We ran HSE06 hybrid DFT on tetragonal Y2Sc2CSb2 (I4/mmm) and found that its density of states N(E) averaged over approximately E_F ± 0.4 eV is 0.616 states/eV per atom.
We ran optB86b-vdW on the (11-20) surface of RuRh2Pd (R-3m) (8.0 Å film) (remark: doubtful: it includes the strain energy of another functional's geometry) and found that its surface energy per unit area is 2.75 J/m2.